First-principles data

Calculations on the Zn_Nb defect in anti-NiAs-type niobium(III) nitride (1 in 18) with PET-MAD-S 1.6 (machine-learned potential) yield a substitution energy E_sub of 2.45 eV.